Within PW91, rock-salt yttrium nitride(001) in #225 (7.4 Å slab) (remark: doubtful: it includes the strain energy of another functional's geometry) is found to have a surface energy σ of 1.01 J/m².